{"compound": "Al2MnO4 spinel", "system": "V(Mn)× defect, 56-atom cell", "method": "PW91", "remark": "doubtful: the moment doesn't fit the electron count, so bands are partly filled on this k-mesh", "net spin moment of the cell [μB]": 5.163, "largest spin moment on one atom [μB]": 4.343}
{"compound": "CsI3", "space_group": "Pnma, #62", "system": "Ba(Cs) defect, 25% Ba", "method": "revPBE", "net spin moment of the cell [μB]": 1, "largest spin moment on one atom [μB]": 0.202}
{"compound": "Ti2Si3C5", "space_group": "P3m1", "system": "Sc substituting for Ti (site 1 of 2), 1 in 6", "method": "r2SCAN", "remark": "doubtful", "net spin moment of the cell [μB]": 0.440, "largest spin moment on one atom [μB]": 0.068}
{"compound": "PbMgSeTe", "space_group": "R3m, #160", "system": "Cu(i)× defect, 28-atom cell", "method": "PW91", "remark": "doubtful", "net spin moment of the cell [μB]": 0.250, "largest spin moment on one atom [μB]": 0.008}